Calculations on carbon at the oxygen position (CO) in sapphire (Al₂O₃) (charge +2, atom: Al with 5 O at 1.78 to 2.01 Å and 1 C at 2.06 Å, 2.0 Å from the defect) with HSE06 ΔSCF on r2SCAN geometries (remark: such values missed their lab check, which had only other elements) yield an Al 2p core-level binding energy shift from the defect-free crystal of 0.76 eV. Calculations on an Al atom (bonded to 5 O at 1.79 to 2.05 Å; 5.5 Å into the amorphous Al2O3 from the electrode's outer plane) in a stack of amorphous Al₂O₃ MIM capacitor with W(110) electrodes with LAK ΔSCF on r2SCAN geometries (remark: atoms' shifts narrowly missed their lab check; one small model of the interface; the stack has a lower, rebuilt form; the shift's zero is unsure by a few tenths of an eV; the frozen core made Al's shifts 12% off in test molecules) yield an Al 2p binding energy shift relative to the average in amorphous Al₂O₃ at 3 to 5.5 Å from the metal of 0.59 eV. With HSE06 ΔSCF, we obtain for an Al atom (bonded to 4 O at 1.74 to 1.77 Å; 5.4 Å into the amorphous Al2O3 from the interface) in a stack of amorphous Al2O3 on amorphous SiO2 (remark: atoms' shifts narrowly missed their lab check; one small model of the interface; the frozen core made Al's shifts 12% off in test molecules) an Al 2p binding energy shift relative to the average inside the amorphous Al₂O₃ of -0.63 eV. With r2SCAN ΔSCF on HSE06 geometries, we obtain for an Al atom (bonded to 3 N at 1.88 to 1.91 Å; 1.9 Å from the defect's centre; 6.0 Å into the Al0.25Ga0.75N from the interface at the Ga face (0001) of Al0.25Ga0.75N) at an N vacancy (charge 0; spin moment 1 μB; 6.1 Å into the Al0.25Ga0.75N from the interface at the N face (000-1) of Al0.25Ga0.75N) in a stack of Al2O3 on Al0.25Ga0.75N(0001) (remark: atoms' shifts narrowly missed their lab check; one small model of the interface; the glass has partly ordered; the mean of any spin-split line; includes a move of the unpaired electrons, which photoemission may not show; the frozen core made Al's shifts 12% off in test molecules) an Al 2p core-level shift relative to the same atom in the defect-free structure of 0.14 eV. Calculations on interstitial H next to interstitial H in wurtzite AlN in P63mc (charge 0, atom: Al with 1 H at 1.85 Å and 4 N at 1.88 to 1.93 Å, 1.8 Å from the defect) with r2SCAN ΔSCF (remark: such values missed their lab check, which had only other elements) yield an Al 2p core-level binding energy shift from the defect-free crystal of 0.19 eV, an initial-state component of the aluminum 2p XPS chemical shift, referenced to the defect-free host of 0.24 eV and a screening contribution to the Al 2p binding-energy shift with respect to the pristine crystal of -0.05 eV. Calculations on a zinc-on-gallium antisite defect adjacent to aluminum at the gallium position (ZnGa–AlGa) in ZnGaInO₄ in #10 (Ga and Zn ordered in rows, charge -1, atom: Al with 5 O at 1.78 to 1.95 Å, part of the defect) with r2SCAN ΔSCF (remark: such values missed their lab check, which had only other elements) yield an Al 2p BE shift referenced to the aluminum-on-gallium defect with charge 0 of -0.57 eV, an initial-state component of the Al 2p XPS chemical shift, referenced to aluminum substituting for gallium in the 0 charge state of -0.57 eV and a final-state component of the Al 2p CLS (vs. Al_Ga with q = 0) of 0.00 eV. With HSE06 ΔSCF on r2SCAN geometries, we obtain for the gallium self-interstitial adjacent to aluminum at the gallium position (Gaᵢ–Al_Ga) in monoclinic Ga₂O₃ (charge +3, on the Ga site with 4 O at 1.84 to 1.87 Å, atom: Al with 6 O at 1.79 to 2.14 Å and 1 Ga at 2.49 Å, part of the defect) (remark: such values missed their lab check, which had only other elements) an Al 2p BE shift referenced to the aluminum-on-gallium defect with charge 0 of 1.12 eV. With PBEsol ΔSCF on HSE06 geometries, we obtain for an Al atom (bonded to 5 O at 1.82 to 1.97 Å; 2.6 Å from the defect's centre; 1.9 Å into the amorphous Al2O3 from the interface) at interstitial H (charge +1; 1.1 Å into the amorphous Al2O3 from the interface) in a stack of a-Al₂O₃-coated a-InGaZn₄O₇ (remark: atoms' shifts narrowly missed their lab check; one small model of the interface; the frozen core made Al's shifts 12% off in test molecules) an Al 2p core-level shift relative to the same atom in the defect-free structure of 0.80 eV, an Al 2p core-level shift in the initial-state approximation, with respect to the same atom in the absence of the defect of 0.79 eV and a core-hole screening contribution to the Al 2p shift with respect to the same atom in the absence of the defect of 0.01 eV. With r2SCAN ΔSCF, we obtain for an Al atom (bonded to 4 O at 1.85 to 1.99 Å; 1.6 Å from the defect's centre; 3.1 Å into the amorphous Al2O3 from the electrode's outer plane) at an O vacancy (2.0 Å into the amorphous Al2O3 from the electrode's outer plane) in a stack of sandwich of non-crystalline Al₂O₃ between TaN(001) slabs (oxygen content raised by 4.8 atoms per nm²) (remark: atoms' shifts narrowly missed their lab check; one small model of the interface; the stack has a lower, rebuilt form; a lower structure may be missing; the frozen core made Al's shifts 12% off in test molecules) an Al 2p core-level shift relative to the same atom in the defect-free structure of -1.23 eV. With r2SCAN ΔSCF, we obtain for magnesium at the aluminum position (MgAl) in rhombohedral AlLaO₃ in #167 (charge -1, atom: Al with 6 O at 1.84 to 1.92 Å, 3.8 Å from the defect) (remark: such values missed their lab check, which had only other elements) an Al 2p core-level binding energy shift from the defect-free crystal of -0.26 eV, an initial-state component of the aluminum 2p XPS chemical shift, referenced to the defect-free host of -0.25 eV and a screening contribution to the Al 2p binding-energy shift with respect to the pristine crystal of -0.01 eV. With PBEsol ΔSCF on r2SCAN geometries, we obtain for an Al atom (bonded to 4 O at 1.86 to 1.99 Å and 1 N at 1.92 Å; 2.1 Å into the amorphous Al2O3 from the electrode's outer plane) in a stack of TiN(001)/a-Al₂O₃/TiN(001) stack (remark: atoms' shifts narrowly missed their lab check; one small model of the interface; the stack has a lower, rebuilt form; the shift's zero is unsure by a few tenths of an eV; the frozen core made Al's shifts 12% off in test molecules) an Al 2p binding energy shift relative to the average in amorphous Al₂O₃ at 3 to 5.5 Å from the metal of -0.20 eV, an Al 2p binding energy shift due to initial-state effects, relative to the mean over Al atoms in the amorphous Al₂O₃ lying 3 to 5.5 Å from the metal of 0.35 eV and an Al 2p binding-energy shift due to final-state effects (reference: average line in amorphous Al₂O₃, 3 to 5.5 Å from the metal) of -0.55 eV. With r2SCAN ΔSCF, we obtain for nitrogen at a substitutional site adjacent to aluminum at a substitutional site (NGe–AlGe) in diamond-cubic Ge in #227 (at the measured lattice, charge -2, atom: Al with 1 N at 1.87 Å and 3 Ge at 2.49 to 2.54 Å, part of the defect) (remark: such values missed their lab check, which had only other elements; one k-point can split like atoms by about 0.3 eV) an Al 2p BE shift referenced to the aluminum-on-germanium defect with charge -1 of 0.57 eV, an initial-state component of the Al 2p XPS chemical shift, referenced to aluminum substituting for germanium in the -1 charge state of 0.43 eV and a final-state component of the Al 2p CLS (vs. Al_Ge with q = -1) of 0.14 eV. With PBEsol ΔSCF on HSE06 geometries, we obtain for an Al atom (bonded to 5 O at 1.77 to 1.95 Å; 4.9 Å into the amorphous Al2O3 from the interface) in a stack of o-phase Hf₀.₅Zr₀.₅O₂(100) on an amorphous Al₂O₃ layer (remark: atoms' shifts narrowly missed their lab check; one small model of the interface; the alloy is an ordered stand-in; the frozen core made Al's shifts 12% off in test molecules) an Al 2p binding energy shift relative to the average inside the amorphous Al₂O₃ of -0.07 eV, an initial-state contribution to the Al 2p core-level shift relative to the mean line inside the amorphous Al₂O₃ of -0.06 eV and a final-state contribution to the Al 2p core-level shift relative to the mean line inside the amorphous Al₂O₃ of -0.01 eV. Calculations on an Al atom (bonded to 1 F at 1.73 Å and 3 O at 1.74 to 1.75 Å; bonded to the added F; 3.7 Å into the amorphous Al2O3 from the interface) at an O vacancy with added F (charge +1; 2.3 Å into the amorphous Al2O3 from the interface) in a stack of a-Al₂O₃-coated a-InGaZnO₄ with HSE06 ΔSCF (remark: atoms' shifts narrowly missed their lab check; one small model of the interface; the frozen core made Al's shifts 12% off in test molecules) yield an Al 2p XPS peak shift toward higher binding energy from the average position inside the amorphous Al₂O₃ before the defect is introduced of 0.28 eV. Calculations on an Al atom (bonded to 4 O at 1.81 to 2.23 Å; 1.6 Å from the defect's centre; 3.7 Å into the amorphous Al2O3 from the interface) at an O vacancy (charge 0; 5.2 Å into the amorphous Al2O3 from the interface) in a stack of amorphous Al2O3 on amorphous InGa3Zn2O8 with r2SCAN ΔSCF on HSE06 geometries (remark: atoms' shifts narrowly missed their lab check; one small model of the interface; the frozen core made Al's shifts 12% off in test molecules) yield an Al 2p core-level shift relative to the same atom in the defect-free structure of -1.14 eV. With HSE06 ΔSCF, we obtain for an Al atom (bonded to 4 O at 1.75 to 1.80 Å; 1.6 Å from the defect's centre; 0.9 Å into the amorphous Al2O3 from the interface) at an O vacancy (charge +2; 1.0 Å into the amorphous Al2O3 from the interface) in a stack of amorphous HfO2 on amorphous Al2O3 (remark: atoms' shifts narrowly missed their lab check; one small model of the interface; includes a wider rearrangement of the stack; the frozen core made Al's shifts 12% off in test molecules) an Al 2p core-level shift relative to the same atom in the defect-free structure of 0.73 eV. Calculations on carbon at the nitrogen position adjacent to aluminum at the silicon position (CN–AlSi) in beta-Si₃N₄ (charge 0, on the N site with 3 Si at 1.73 Å, atom: Al with 3 N at 1.82 Å and 1 C at 1.98 Å, part of the defect) with PBEsol ΔSCF on r2SCAN geometries (remark: such values missed their lab check, which had only other elements) yield an Al 2p BE shift referenced to the aluminum-on-silicon defect with charge -1 of 0.31 eV. With r2SCAN ΔSCF on HSE06 geometries, we obtain for an Al atom (bonded to 4 O at 1.81 to 1.97 Å; 1.6 Å from the defect's centre; 2.0 Å into the amorphous Al2O3 from the interface) at an O vacancy (charge 0; 0.3 Å into the amorphous Al2O3 from the interface) in a stack of amorphous ZrO2 on amorphous Al2O3 (remark: atoms' shifts narrowly missed their lab check; one small model of the interface; the frozen core made Al's shifts 12% off in test molecules) an Al 2p XPS peak shift toward higher binding energy from the average position inside the amorphous Al₂O₃ before the defect is introduced of -0.61 eV. With HSE06 ΔSCF on HSE06+D3(BJ) geometries, we obtain for an Al atom (bonded to 6 O at 1.84 to 2.04 Å; 6.1 Å into the amorphous Al2O3 from the interface) in a stack of amorphous Al2O3 on monolayer WSe2 (remark: atoms' shifts narrowly missed their lab check; one small model of the interface; the frozen core made Al's shifts 12% off in test molecules) an Al 2p binding energy shift relative to the average inside the amorphous Al₂O₃ of -0.30 eV. With HSE06 ΔSCF, we obtain for an Al atom (bonded to 4 N at 1.86 to 1.91 Å; 3.8 Å from the defect's centre; 1.6 Å into the Al0.25Ga0.75N from the interface at the Ga face (0001) of GaN) at interstitial H (charge -1; 2.3 Å into the Al0.25Ga0.75N from the interface at the Ga face (0001) of GaN) in a stack of pseudomorphic Al0.25Ga0.75N on GaN(0001) (remark: atoms' shifts narrowly missed their lab check; one small model of the interface; the alloy is an ordered stand-in; the frozen core made Al's shifts 12% off in test molecules) an Al 2p binding energy minus its average over interior sites of the Al₀.₂₅Ga₀.₇₅N without the defect of -0.46 eV. Calculations on an arsenic vacancy defect (VAs) in zinc-blende AlAs in #216 (charge +3, atom: Al with 3 As at 2.39 Å, 3.1 Å from the defect) with PBEsol ΔSCF on r2SCAN geometries (remark: such values missed their lab check, which had only other elements; less sure, as charge may have moved towards the hole) yield an Al 2p core-level binding energy shift from the defect-free crystal of 1.35 eV. Calculations on an Al atom (bonded to 4 O at 1.69 to 1.99 Å; 3.2 Å from the defect's centre; 1.2 Å into the amorphous Al2O3 from the interface) at an O vacancy with added 2 H (charge +4; 0.3 Å into the amorphous In3GaZn2O8 from the interface) in a stack of a-Al₂O₃-coated a-In₃GaZn₂O₈ with PBEsol ΔSCF on HSE06 geometries (remark: atoms' shifts narrowly missed their lab check; one small model of the interface; includes a wider rearrangement of the stack; the passivant doesn't stay bonded at the defect; a lower structure may be missing; the frozen core made Al's shifts 12% off in test molecules) yield an Al 2p core-level shift relative to the same atom in the defect-free structure of 1.41 eV, an Al 2p core-level shift in the initial-state approximation, with respect to the same atom in the absence of the defect of 1.34 eV and a core-hole screening contribution to the Al 2p shift with respect to the same atom in the absence of the defect of 0.07 eV. With r2SCAN ΔSCF on HSE06 geometries, we obtain for an Al atom (bonded to 5 O at 1.79 to 1.91 Å; 5.3 Å into the amorphous Al2O3 from the interface) in a stack of Al₂O₃/InAs(001) stack (In-terminated substrate) (remark: atoms' shifts narrowly missed their lab check; one small model of the interface; the frozen core made Al's shifts 12% off in test molecules) an Al 2p binding energy shift relative to the average inside the amorphous Al₂O₃ of 0.09 eV.